First-principles data

- hexagonal Zr₉Nb (P-6m2, no. 187), under 10 GPa pressure: PET-OMat-S (machine-learned potential) atomic volume 20.8 Å³ per atom
- tetragonal ordered Hf₀.₅Zr₀.₅O₂ (I4₁md, no. 109): GGA-PBEsol atomic volume 12.5 Å³ per atom
- trigonal MgAl₂Ge₂ (P-3m1, no. 164): r²SCAN density of states within about 0.2 eV of the Fermi energy 0.103 states/eV per atom
- WTiCSi (R3m): r²SCAN atomic volume 13.1 Å³ per atom
- rock-salt NaF: PBE+D4 formation energy -2.75 eV atom⁻¹ [experimental value: formation enthalpy -2.97 eV/atom (298 K)]
- cubic ordered CdSe₀.₇₅S₀.₂₅ (P-43m, no. 215), (001) plane strained biaxially by -0.5%: HSE06@PBE calculated band-gap energy 1.39 eV
- trigonal TaSi₃C₄ (P3m1, no. 156): PET-OMat-S (machine-learned potential) B_0 199 GPa
- HfTi3Si2Ge2 (Pm): GGA-PBE (remark: doubtful: it includes the strain energy of another functional's geometry) formation energy -0.68 eV atom⁻¹